Computed values

formula; space group; functional; volume [Å³ per atom]
W5Sn; Cmmm; PBEsol; 16.3
Ca5Zn4Ga; P4/mmm; PET-OMat-S (machine-learned potential); 25.0